At the mBEEF level, tetragonal YScSn (space group #129) shows an E_form of -0.75 eV atom⁻¹.
According to r2SCAN, tetragonal BaLaRuO4 (space group #107) has a volume of 14.6 Å³ per atom.
At the LAK level, orthorhombic Bi4O4TeS (space group #65) shows an E_form of -1.01 eV atom⁻¹.
According to r²SCAN+D3(BJ), SnPtS2Te2 (space group P2/m) (-3.6% uniaxial strain along [100]) (remark: without LO-TO splitting) has a highest Γ-point phonon frequency of 311 1/cm.